Calculated properties

β-Si₃N₄, Rh interstitial defect (Rhᵢ), N↑ − N↓ equivalent to 1 μB at q = -2 and 0 μB at q = -3 | HISS (remark: one charge is never the lowest (negative U); the same atoms are lower as another defect; such values missed their lab check) | PL FWHM (0 K, hole capture, initial charge -3) 0.54 eV
gaseous Mo(CO)6⁺, doublet, cation of: hexacarbonylmolybdenum | ωB97X-D3(BJ) | Hirshfeld charge q(Mo) 0.32 e | Hirshfeld group charge per coordinated carbonyl 0.11 e | unpaired spin population on molybdenum from Hirshfeld analysis 0.69 | Hirshfeld α − β electron population per carbonyl ligand 0.05
amorphous indium zinc oxide with an atomic In:Zn ratio of 1:1, In atom (bonded to 6 O; 3.80 Å from the defect) at an O vacancy (charge +2; the missing O was bonded to 3 In and 1 Zn; nearest metals Zn at 2.1 Å, In at 2.2 Å, In at 2.5 Å, In at 2.7 Å and Zn at 3.4 Å) | LAK on r2SCAN geometries (remark: such values missed their lab check, which had only other elements; a learned potential made the glass) | C_Q(¹¹⁵In) 187 MHz
(0001)-oriented α-Al₂O₃ with its surface hydroxylated to 15.3 bridging OH per nm², C atom (in C12H30HfN3; bonded to 2 H, N and C; one of 6 alike) of the adsorbed product of the step O-H* + Hf(NEt2)4 → O-Hf(NEt2)3* + HNEt2, 0.73 nm⁻² coverage | r2SCAN ΔSCF on r2SCAN+rVV10 geometries (remark: its lab check passed, but had no case like this; the product may have lower forms) | C 1s XPS binding energy referred to the vacuum level of the surface before adsorption and calibrated to a single measured peak 289.17 eV
adsorbate-free Rh(111), Cl atom (bonded to Nb) of intact adsorbed NbCl5, 1.01 nm⁻² coverage | r2SCAN on r2SCAN+rVV10 geometries (remark: at best metastable, as a reacted form is lower) | net Bader charge of the chlorine atom in the ground state -0.55 e
surface reaction CH₃CH(CH₃)NC(CH₃)NC(CH₂)CH₃* → CH₃C(CH₂)NC(CH₃)NC(CH₃)CH₃* + H* on the Ni-terminated δ-Ni₂Si(100) surface (axes b < a < c) | optB88-vdW//rev-vdW-DF2 (remark: not checked against measurements) | ΔE_rxn (species adsorbed separately) 0.46 eV
reaction Ru(C2H5)Cp(CO)2* → Ru(cyclo[CCHCHCHCH])(C2H5)(CO)2* + H* on Ru(0001) precovered with 1.9 (Cp) per nm², surface cell area 1.59 nm² | harmonic transition-state theory on RPBE//rev-vdW-DF2 (remark: may be too fast, as any rise to the separated fragments isn't counted) | log10 of the reactive uptake coefficient at 300 °C, excluding site blocking by the layer -12.7
Si(100)-(2×1):Cl with one Cl per dimer atom, reaction Cl* + Si2H6 → SiH3* + SiH3Cl, lateral cell area 1.18 nm², under 10 Pa of gas | transition-state theory on optB88-vdW//r2SCAN+rVV10 (remark: r2SCAN+rVV10 missed its lab check on sticking probabilities; a higher saddle may lie on the way; a lower, reacted state exists; the saddle covers only part of the step; with estimated vibrations) | log10[k(250 °C)/s⁻¹] for the adsorbed precursor state reacting -11.0
CH3CHC adsorbed on Si-terminated C49-TiSi2(021) (axes a < c < b) | rev-vdW-DF2 (remark: this method missed its lab check) | E_f (vs. CH₄(g), H₂(g)) 2.63 eV
dissociation of gaseous OF into O and F atoms | PBE0-D3(BJ)//ωB97X-D3(BJ) (remark: not checked against measurements) | ΔE_diss(0 K) 2.27 eV
amorphous mixed oxide of indium, gallium and zinc in the atomic proportions 2:1:3, O atom (bonded to 2 In and 2 Zn; 3.91 Å from the defect) at interstitial H (charge -1; as a hydroxyl; nearest metals Zn at 2.4 Å, Ga at 2.5 Å, In at 2.7 Å, In at 2.7 Å and In at 2.7 Å) | DFT (r2SCAN) (remark: not checked against measurements; a learned potential made the glass; metals trap two of the electrons, and in HSE06 such forms are almost never as stable as charge +1; includes a lasting rearrangement of the glass; without the cell's charged background, about 0.2 eV higher per unit of positive charge; with the core hole its sign may differ) | O 1s BE shift (initial state only) vs. mean O BE of the defect-free film 0.43 eV | initial-state oxygen 1s core-electron binding energy minus that of the same atom without the defect 0.12 eV
clean Mo(110) vs. amorphous SiO₂ with 4.1 OH/nm², initial uptake of Mo(CO)6 with no inhibitor, 10 Pa precursor partial pressure | transition-state theory on optB88-vdW//r2SCAN+rVV10 (no better than guessing on published processes) (remark: r2SCAN+rVV10 missed its lab check on sticking probabilities; first steps on ideal surfaces, not a film's selectivity; one patch of a glass that a learned potential made; the slab has a lower form; this approach missed its lab check on selectivity; uptake on Mo(110) may be too high) | log10 of the uptake rate ratio of Mo(110) to SiO₂ at 150 °C 7.1 | log10 of the uptake rate ratio of Mo(110) to SiO₂ at 250 °C 6.6 | log10 of the uptake rate ratio of Mo(110) to SiO₂ at 350 °C 6.2